Calculated properties

We ran rev-vdW-DF2 on Ti(cyclo[CCHCHCHCH]) on the mixed Si/Ti-terminated Ti5Si3(0001) surface (remark: this method missed its lab check; the program warned about an electronic state) and found that its formation energy, ΔE_form, using solid Ti, CH4 gas and H2 gas as references is 3.82 eV.
We ran r²SCAN on O interstitial near the amorphous Al2O3/amorphous InGaZnO4 interface (4.4 Å inside a-InGaZnO4 from interface 1, coordinated by 2 O (q = +2) or by 2 Ga and 1 Zn (q = -2), EF = EV of a-InGaZnO4, O2 molecule reference) (remark: one site in one model; its depth differs with its charge; not checked against measurements) and found that its E_form(q = +1) is 0.61 eV.
We ran RPBE//rev-vdW-DF2 on CH3N(CH3)CH2CH2N(CH2)CH2 on Co/Si-terminated CoSi2(110) (remark: the same calculation in rev-vdW-DF2 missed its lab check) and found that its reaction energy to form it from the gases CH4, NH3 and H2 is 8.15 eV.
We ran RPBE//rev-vdW-DF2 on SiH2Cl adsorbed on Co/Si-terminated CoSi(100) precovered with 1.9 (EtCp) per nm² (1.56 nm² cell) (remark: the same calculation in rev-vdW-DF2 missed its lab check on clean surfaces) and found that its reaction energy to form it from the gases SiH4, HCl and H2 is -1.25 eV.
We ran optB88-vdW//rev-vdW-DF2 on atomic N adsorbed on Ru(0001) precovered with 0.6 cymene per nm² (1.59 nm² cell, cymene: p-cymene) (remark: the same calculation in rev-vdW-DF2 missed its lab check on clean surfaces) and found that its formation energy w.r.t. NH3(g) + H2(g) is -0.43 eV.
We ran r²SCAN on F on O's site in amorphous In-Ga-Zn oxide (In:Ga:Zn = 1:3:6) (at an O site originally bonded to Zn at 1.92 Å, Zn at 1.97 Å, Ga at 2.03 Å, In at 2.23 Å, Fermi level at the conduction band minimum, against ½F2 and ½O2) (remark: a learned potential made the glass; not checked against measurements; one site in one model; a lower form of another sort isn't counted) and found that its E_form, charge state +1 is -0.74 eV.
We ran optB88-vdW//rev-vdW-DF2 on CH3-precovered (7.9 nm⁻²), Si-terminated TaSi2(10-12) with adsorbed SiHCl2 (slab cell with a surface area of 1.53 nm²) (remark: the same calculation in rev-vdW-DF2 missed its lab check on clean surfaces; the surface itself rearranges; the layer rearranges into a higher form than its reference, and a lower one may exist; an adsorbed state may be short-lived; the layer has a lower arrangement that the search missed) and found that its reaction energy to form it from the gases HCl, SiH4 and H2 is -1.66 eV and its adsorption energy penalty vs. the clean surface (positive = weaker binding) is 0.82 eV.
When the BHOC(CH3)(CHC(CH3)(O)) adsorbate on Rh(100) is calculated with RPBE//rev-vdW-DF2 (remark: the same calculation in rev-vdW-DF2 missed its lab check; a bond is so stretched that an adsorbate may be little more than its pieces; some starts fell apart, so it may be short-lived), the ΔEf [BH3(g)/H2O(g)/CH4(g)/H2(g) reference] is 4.55 eV.
When SiHI2 adsorbed on Ru/Si-terminated CsCl-type RuSi(110) precovered with 16.5 Ru per nm² (slab cell with a surface area of 0.97 nm²) is calculated with RPBE//rev-vdW-DF2 (remark: the same calculation in rev-vdW-DF2 missed its lab check on clean surfaces; the program warned about an electronic state; an adsorbed state may be short-lived), the reaction energy to form it from the gases HI, SiH4 and H2 is -1.79 eV and the adsorption energy penalty vs. the clean surface (positive = weaker binding) is 0.37 eV.
We ran rev-vdW-DF2 on Al atom adsorbed on the Pt(111) surface (remark: this method missed its lab check) and found that its formation energy relative to the Al bulk phase is -1.63 eV.
When an O vacancy near the interface of Hf0.5Zr0.5O2/SiO2 on Si(001) (2.7 Å into the amorphous Hf0.5Zr0.5O2 from interface 2, the first interface of SiO2 with Hf0.5Zr0.5O2, at a site bonded to 1 Hf + 2 Zr, Fermi level at the VBM of Si, against O2 molecules) is calculated with r²SCAN (remark: one site in one model; includes a wider rearrangement of the stack; not converged with the cell's size; a lower structure may be missing; not checked against measurements), the E_form(q = +2) is 5.36 eV.
When C-on-Si substitution near the SiO2/4H-SiC interface in polar-face model 3 (1.6 Å into the 4H-SiC from interface 2, the C face, (000-1), of 4H-SiC against SiO2, at a site bonded to 4 C, Fermi level at the VBM of 4H-SiC, against graphite and Si) is calculated with HSE (remark: one site in one model; includes a wider rearrangement of the stack; not checked against measurements), the E_form(q = -2) is 8.41 eV.
We ran r²SCAN on an As vacancy near the heterointerface of Al0.25Ga0.75As grown pseudomorphically on GaAs(001) (5.0 Å into the Al0.25Ga0.75As from interface 1, at a site bonded to 1 Al + 3 Ga, Fermi level at the VBM of GaAs, against grey As) (remark: one site in one model; includes a wider rearrangement of the stack; not converged with the cell's size; not checked against measurements) and found that its E_form(q = -2) is 5.12 eV.
We ran HSE on N on Si's site near the interface of pseudomorphic Si0.75Ge0.25 on Si(001) (2.4 Å into the Si from interface 1, at a site bonded to 4 Si, Fermi level at the VBM of Si0.75Ge0.25, against N2 molecules and Si) (remark: one site in one model; not checked against measurements) and found that its E_form(q = +1) is 1.53 eV, its E_form(q = 0) is 1.66 eV and its E_form(q = -1) is 2.28 eV.
When atomic N adsorbed on Ir(111) precovered with 7.8 CO per nm² (1.03 nm² cell) is calculated with r2SCAN+rVV10//rev-vdW-DF2 (remark: the same calculation in rev-vdW-DF2 missed its lab check on clean surfaces), the formation energy w.r.t. NH3(g) + H2(g) is 0.92 eV and the adsorption energy penalty vs. the clean surface (positive = weaker binding) is 0.40 eV.
We ran r²SCAN on a Ga vacancy near the interface between HfO2 and GaN(0001) (0.9 Å into the GaN from interface 1, the Ga face, (0001), of GaN against HfO2, at a site bonded to 3 N + 1 O, Fermi level at the VBM of GaN, against α-Ga) (remark: one site in one model; not checked against measurements) and found that its E_form(q = -1) is 7.65 eV, its E_form(q = -2) is 8.79 eV and its E_form(q = -3) is 10.37 eV.
We ran r2SCAN+rVV10//rev-vdW-DF2 on Pt(CH3)3Cp adsorbed on Si-terminated PtSi(011) (axes b < a < c) precovered with 17.7 Pt per nm² (1.58 nm² cell) (remark: the same calculation in rev-vdW-DF2 missed its lab check on clean surfaces) and found that its formation energy (against Pt(CH3)3Cp(g)) is -2.18 eV.
We ran RPBE//rev-vdW-DF2 on Al(C2H5)(acac)* on Al-terminated NiAl(100) (acac: acetylacetonate) (remark: the same calculation in rev-vdW-DF2 missed its lab check) and found that its ΔE_form (ref. Al(s), CH4(g), H2O(g), H2(g)) is 4.85 eV.
When Sc(N(CH3)2) adsorbed on Sc/Si-terminated ScSi(010) (axes c < a < b) is calculated with RPBE//rev-vdW-DF2 (remark: the same calculation in rev-vdW-DF2 missed its lab check), the ΔE_form (ref. Sc(s), CH4(g), NH3(g), H2(g)) is 2.24 eV.
We ran HSE06 (relaxed in HSE06) on F on O's site in amorphous In-Ga-Zn oxide (In:Ga:Zn = 10:1:1) (at an O site originally bonded to Ga at 1.86 Å, Ga at 1.87 Å, Zn at 1.97 Å, Fermi level at the conduction band minimum, against ½F2 and ½O2) (remark: a learned potential made the glass; not checked against measurements; one site in one model; includes a lasting rearrangement of the glass) and found that its E_form, charge state +1 is -1.73 eV.
We ran HISS on H interstitial near the amorphous La2O3/amorphous SiO2 interface (3.5 Å from interface 2 in a-SiO2, bonded to 1 O for q = +1 and to 1 Si for q = -1, EF at the VBM of a-La2O3, relative to H2 molecules) (remark: one site in one model; not converged with the cell's size; its depth differs with its charge; not checked against measurements) and found that its E_form(q = +1) is -3.44 eV and its E_form(q = -1) is 3.86 eV.
When an Al vacancy near the heterointerface of Al0.5Ga0.5N grown pseudomorphically on GaN(0001) (3.5 Å into the Al0.5Ga0.5N from interface 2, the N face, (000-1), of GaN against Al0.5Ga0.5N, at a site bonded to 4 N, Fermi level at the VBM of GaN, against fcc Al) is calculated with HISS (remark: one site in one model; the defect moves or rebonds away from this site; a hybrid's energy for a metal is a doubtful reference; not checked against measurements), the E_form(q = +2) is 8.46 eV.
When fluorine interstitial (F_i) in a-In-Ga-Zn-O with In:Ga:Zn = 4:1:1 (site where it relaxes to a fluoride ion in the -1 charge state, F coordinated to two Zn (2.02, 2.14 Å) and one In (2.26 Å), Fermi level at the CBM, referenced to ½F2) is calculated with HSE (remark: a learned potential made the glass; not checked against measurements; one site in one model; includes a lasting rearrangement of the glass), the E_form, charge state -1 is -3.18 eV.
When SiH2I adsorbed on Ni-terminated δ-Ni2Si(100) (axes b < a < c) precovered with 22.9 Ni per nm² (slab cell with a surface area of 1.05 nm²) is calculated with RPBE//rev-vdW-DF2 (remark: the same calculation in rev-vdW-DF2 missed its lab check on clean surfaces; an adsorbed state may be short-lived), the reaction energy to form it from the gases SiH4, HI and H2 is -2.27 eV.